MACE-MPA-0 (machine-learned potential) gives orthorhombic La2MgBaO5 (space group Immm, No. 71) a cell volume per atom of 15.8 Å3/atom.